At the DFT-r2SCAN level, hexagonal Ni<sub>6</sub>BP<sub>2</sub> (space group P-62m) (remark: metallic, and in good metals electrons carry most of the heat) shows an electronic thermal conductivity from the Wiedemann–Franz law at 300 K of 62 W m⁻¹ K⁻¹, a K/μ of 2.46, a longitudinal speed of sound of 6.78 km/s, a shear sound velocity of 3.48 km/s, a mean sound velocity v<sub>m</sub> of 3.90 km/s, a Debye temperature T<sub>D</sub> of 539 K and a lower limit of lattice thermal conductivity of 1.6 W m⁻¹ K⁻¹.